DFT results

LiTl2CeBr6 (P21/c, no. 14); r²SCAN+U; magnitude of the Ce spin magnetic moment with spin-orbit coupling 1.00 μ_B; net spin magnetic moment including spin–orbit interaction 0.99 μB per formula unit
Sr2RhIrZn6 (R-3m); DFT (r2SCAN); shear modulus 18.9 GPa; Young's modulus E 52.1 GPa; lateral contraction ratio ν 0.37; calculated density 6.73 g/cc; bulk modulus 68.8 GPa; universal anisotropy index A^U 16
Ba2AcNbO6 (R-3, no. 148); DFT (r2SCAN); V/N 17 Å³/atom
La10Sn3Ge3 (P-62m, no. 189); DFT (r2SCAN); formation enthalpy -0.8 eV atom⁻¹